DFT results

A surface Zn atom (bonded to 3 F and O, and to Cl of the adsorbate; 1.4 Å below the adsorbate-free surface's top heavy atom) beside reacted AlCl3 (split into AlCl2 (on F and O) and Cl (on Zn)) on fluorinated w-ZnO(10-10), 11.9 F nm⁻² (θ = 0.75 nm⁻²) was studied in HSE06 ΔSCF on r2SCAN+rVV10 geometries (remark: its lab check passed, but had no case like this; the surface is metastable, as it has a lower form; its calibration, in a metal, may not carry over; other products may be lower), where its Zn 2p3/2 BE (vs. E_vac of the adsorbate-free surface, one-point calibration to experiment) equals 1028.87 eV.